Calculated properties

formula  space group  method  DOS within ~0.4 eV of E_F [states/eV per atom]
ordered Sn₀.₈₇₅Ge₀.₁₂₅  P4̄3m  LDA  0.102